DFT results

Calculations on decohesion at a (111) layer of zirconium atoms substituting for aluminum in cubic Al (Fm3̄m, cubic) (1 Zr per 4 primitive in-plane unit cells (planar density 3.63 × 10¹⁴ cm⁻²), electrically neutral cell, fracture plane between layers initially 2.30 Å apart) with RPBE on rescaled r2SCAN geometries (remark: the same calculation in r2SCAN missed its lab check) yield a change in the relaxed work of separation per Zr atom (its segregation energy from the crystal to the new surface, negative if it embrittles) of 0.26 eV and a relative change in the relaxed work of separation (from the pure crystal's) of 9.7 %.